Simulation summary

With r2SCAN, we obtain for nitrogen substituting for oxygen near the interface of amorphous HfO₂ on amorphous In₃GaZn₂O₈ (2.6 angstroms inside the In₃GaZn₂O₈ (amorphous) from interface 1) (remark: one site in one model; shallow levels aren't counted; includes a wider rearrangement of the stack; a more oxidized form may be more stable; its depth differs with its charge) a stable charge with the Fermi level at the VBM of amorphous In3GaZn2O8 of 5 e and a stable charge with the Fermi level at the CBM of amorphous In3GaZn2O8 of -1 e.